KNaLi2Te2 (Pccm), 2 + 2 superlattice; hybrid DFT (HSE06); calculated energy gap 3.13 eV
Pb₄C₂SiGe (No. 6), superlattice, 1/1 stacking; DFT (r2SCAN); calculated energy gap 0.00 eV
Ag₂Ga₂SeSTe₂ (No. 156), superlattice, 1/1 stacking; DFT-PBEsol; calculated energy gap 0.00 eV
cubic barium titanate; DFT-PBEsol; calculated energy gap 1.73 eV [measured: band gap = 3.41 eV (thermal gap from high-temperature equilibrium conductivity (above 600 C), conductivity minimum vs PO2)]
thorium nitride bromide (No. 129); hybrid DFT (HSE06); calculated energy gap 3.81 eV
SnGe3Te4 (Cm); hybrid DFT (HSE06); calculated energy gap 0.52 eV
Cd₂Zn₂SeTe₃ (No. 25); HSE06@PBE; calculated energy gap 1.34 eV
cubic perovskite MgRbF₃; DFT (LDA); calculated energy gap 6.65 eV